Simulation summary

| compound | case | theory | remark | result |
|---|---|---|---|---|
| H/Si(001)-(2×1) with ε∥ = −3.0% | reaction C (second layer) + Si (top layer) → C (top layer) + Si (second layer) (direct exchange between the top two layers; the two bonded atoms swap places directly, with no adatom or vacancy to help), 2.22 nm² cell | HSE06-D3(BJ)//r²SCAN+rVV10 | not checked against measurements | barrier height 3.23 eV; reverse reaction barrier 3.47 eV |
| α-cristobalite SiO2(101) with single silanols (one OH per surface Si) at 4.9 per nm² | reaction O-Sn(NMe2)3* + OH → O-Sn(NMe2)2(OH)* + NMe2 (ligand's substitution by a radical; following O-H* + Sn(NMe2)4 → O-Sn(NMe2)3* + HNMe2; the grafted Sn is bonded to one O of the surface), 1.63 nm² cell | HSE06-D3(BJ)//r²SCAN+rVV10 | not checked against measurements; an electron probably moves on adsorption; the saddle may be that of another motion; the surface has already gained unpaired spins | activation barrier from the adsorbed state 0.27 eV; ΔE‡_overall, largest rise from any state to a subsequent one, desorption step included 0.72 eV |
| Cl-passivated Si(001)-(2×1) | reaction SiH2(g) + Cl* → SiH2Cl* (insertion in a surface bond) at a surface Ge atom next to Ge, 2.36 nm² cell | HSE06-D3(BJ)//r²SCAN+rVV10 | not checked against measurements; a lower path may exist | activation barrier from the adsorbed state 0.03 eV; reverse reaction barrier 1.46 eV |
| OH-terminated amorphous Al2O3 (7.2 OH nm⁻²) | reaction O-H* + HfCp(OMe)3 → O-Hf(OMe)3* + CpH (HfCp(OMe)3 = (cyclopentadienyl)trimethoxohafnium), 1.11 nm² cell | ωB97M-V//r²SCAN+rVV10 | r2SCAN+rVV10 missed its lab check on barriers; a higher saddle may lie on the way; a lower path may exist; crowded by its periodic images; one patch of a glass that a learned potential made; other bonds change too; the slab has a lower form | Ea from the adsorbed state 1.26 eV; transition-state level, with the zero of energy at the separated reactants -0.85 eV |
| Si(111) with one H on each top Si atom | etch step (*Si)GeHF2 → *SiH + GeF2(g) (GeF2 leaving), 1.15 nm² cell | ωB97M-V//r²SCAN+rVV10 | r2SCAN+rVV10 missed its lab check on barriers | activation energy barrier 1.97 eV; reverse reaction barrier with the products still adsorbed 1.68 eV |
| rutile SnO2(110), hydroxylated with 4.7 terminal OH/nm² and 4.7 bridging OH/nm² | reaction O-H* + O-Sn(NMe2)3* → (O)2Sn(NMe2)2* + HNMe2 (later ligand exchange; following O-H* + Sn(NMe2)4 → O-Sn(NMe2)3* + HNMe2; the grafted Sn is bonded to one O and one OH of the surface), 1.29 nm² cell | HSE06-D3(BJ)//r²SCAN+rVV10 | r2SCAN+rVV10 missed its lab check on barriers; a lower path may exist; sensitive to the slab's thickness | barrier height 0.36 eV |
| bare TiO2 anatase (101) | etch step *TiCl + HCl(g) → *TiCl-Cl + H (on 1 O) (HCl splitting its H-Cl bond; once the site has reacted with 1 HCl), 1.16 nm² cell | rev-vdW-DF2//r²SCAN+rVV10 | not checked against measurements; a higher saddle may lie on the way; the saddle covers only a later part of the step | intrinsic activation energy (relative to the adsorbed reactant) 0.12 eV; relative energy of the transition state, with the separated reactants as zero -0.51 eV |
| bare Cu(111) | reaction CH3S* + H2O → MeSH + OH* at a full inhibitor layer of methanethiol (bound by MeSH → CH3S* + ½ H2; 6.1 per nm²), 1.48 nm² cell | RPBE//r²SCAN+rVV10 | r2SCAN+rVV10 missed its lab check on layers' densities and losses; a higher saddle may lie on the way; a lower path may exist | Ea from the adsorbed state 1.37 eV; transition-state level, with the zero of energy at the separated reactants 1.42 eV |
| OH-terminated amorphous Ta2O5 (4.7 OH nm⁻²) | reaction O-H* + Mo(NMe2)4 → O-Mo(NMe2)3* + HNMe2 (with further changes of bonds; Mo(NMe2)4 = tetrakis(dimethylamido)molybdenum), 1.27 nm² cell | optB88-vdW//r²SCAN+rVV10 | r2SCAN+rVV10 missed its lab check on barriers; a spin crossing wasn't calculated; its electronic state is in doubt; one patch of a glass that a learned potential made; the path was followed in a higher electronic state; the slab has a lower form | Ea from the adsorbed state 0.95 eV; transition-state level, with the zero of energy at the separated reactants -0.83 eV |
| uncovered Re(0001) surface | etch step HCl(g) → Cl (on 3 Re) + H (on 3 Re) (HCl breaking its H-Cl bond), 1.05 nm² cell | RPBE//r²SCAN+rVV10 | not checked against measurements; the saddle may be that of another motion | intrinsic activation energy (relative to the adsorbed reactant) 0.00 eV; relative energy of the transition state, with the separated reactants as zero 0.14 eV; Ea,rev 1.78 eV; overall activation barrier (maximum energy increase from any state to a subsequent one) 0.14 eV |
| Cu2O(100) with 5.6 bridging OH/nm² (model of native copper oxide) | reaction HfCp2Me2 → Hf(C5H5)2Me* + Me* (with one of the surface's OH pulled off it and onto the Hf in the product's settled form, so that the unit has no bond to the surface; HfCp2Me2 = bis(cyclopentadienyl)dimethylhafnium), 1.43 nm² cell | HSE06-D3(BJ)//r²SCAN+rVV10 | r2SCAN+rVV10 missed its lab check on barriers | Ea from the adsorbed state 0.98 eV; transition-state level, with the zero of energy at the separated reactants -0.13 eV |
| Ge(111), with one H on each top Ge atom | etch step (*Ge)2GeF2 + HF(g) + NH3(g) → (*Ge)GeF3 + *GeH + NH3(g) (HF breaking the Ge-Ge back bond, with NH3 as the proton's relay; once the site has reacted with 1 HF), 1.25 nm² cell | rev-vdW-DF2//r²SCAN+rVV10 | r2SCAN+rVV10 missed its lab check on barriers | energy barrier from the adsorbed reactants to the transition state 1.48 eV; transition-state energy minus the sum of the isolated reactant energies 0.40 eV; E(TS) − E(adsorbed products) 0.66 eV |
| a-Si3N4 with 4.3 NH2/nm² and 4.3 NH/nm² | reaction N-H* + SiCl4 → N-SiCl3* + HCl, 1.16 nm² cell | ωB97M-V//r²SCAN+rVV10 | r2SCAN+rVV10 missed its lab check on barriers; includes a surface proton's move; its edge-sharing tetrahedra may be unusually reactive; one patch of a glass that a learned potential made; the slab has a lower form | Ea from the adsorbed state 0.78 eV |
| hydroxylated m-ZrO2(-111) (4.5 bridging OH nm⁻²) | reaction O-Zr(C5H5)(NMe2)2* + H2O → O-Zr(C5H5)(NMe2)(OH)* + HNMe2 (co-reactant's ligand exchange; following O-H* + ZrCp(NMe2)3 → O-Zr(C5H5)(NMe2)2* + HNMe2; the grafted Zr is bonded to two O of the surface), 1.33 nm² cell | ωB97M-V//r²SCAN+rVV10 | r2SCAN+rVV10 missed its lab check on barriers; a higher saddle may lie on the way; the barrier may be largely the molecule's release from another site | activation barrier from the adsorbed state 1.79 eV; ΔE‡ measured from the infinitely separated reactants 0.65 eV; reverse activation barrier measured from the adsorbed final state 0.87 eV |
| bare (10-10) surface of AlN | etch step PF3(g) → F (on 1 Al) + PF2 (on 1 Al and 1 N) (PF3 breaking its P-F bond), 0.93 nm² cell | r²SCAN+rVV10 | not checked against measurements; no saddle was found; the barrier from the intact adsorbed state is unknown | activation energy barrier with the start of the path taken as zero 0.00 eV |
| amorphous phase of MgAl2O4 | reaction Al-O + H2O → Al-OH + H-O of one molecule with one Al-O bond, at one 1.78 Å bond picked as typical, with the attacked Al bonded to 4 O, and the leaving O to 3 Al at angles of 112° and 117° to the bond | PBE0-D3(BJ) on r²SCAN+rVV10 geometries | barely checked against measurements; a learned potential made the glass; other bonds change too; probably about 0.2 eV too low, to judge by coupled cluster on molecules; the search is unsure in glasses with a metal; includes the molecule's move from another atom, where it may react more easily; the attacked bond doesn't fully break; a higher saddle may lie on the way | barrier height from the molecule's lowest-energy configuration adjacent to the bond 1.29 eV |
| Mo (110), bare | reaction Hf(MeCp)2Me(OMe) → Hf(MeCp)2(OMe)* + Me* (Hf(MeCp)2Me(OMe) = methoxo(methyl)bis(methylcyclopentadienyl)hafnium), 1.12 nm² cell | r²SCAN+rVV10 | this method missed its lab check on barriers; crowded by its periodic images; the adsorbed molecule has a nearly broken bond | Ea from the adsorbed state 1.02 eV |
| bare TiN(100) surface | reaction [C5H4N]* + Hf(NMe2)4 → NMe2* + [C5H4N]Hf(NMe2)3* (Hf(NMe2)4 = tetrakis(dimethylamido)hafnium) at a full inhibitor layer of pyridine (bound by pyridine → C5H4N* + ½ H2; 4.5 per nm²), less one molecule per cell,, 1.78 nm² cell | r²SCAN+rVV10 | not checked against measurements; from a constrained structure, not a true saddle; its electronic state is in doubt | Ea from the adsorbed state 3.22 eV |
| Ru (0001), bare | reaction MoCl5 → MoCl4* + Cl* at a full inhibitor layer of 3-hexyne (bound by hexyne → C6H9* + ½ H2; 3.2 per nm²), less one molecule per cell,, 1.57 nm² cell | rev-vdW-DF2//r²SCAN+rVV10 | not checked against measurements; an unconfirmed saddle; its electronic state is in doubt | Ea from the adsorbed state 0.49 eV |